- Ti3Co2NiSi3 [Amm2], (110) surface, 3.5 Å film: PET-OMat-S (machine-learned potential) surface energy per unit area 2.22 J/m2
- C2 Si1 Ti1 [No. 156]: RPBE calculated Eg^dir 1.086 eV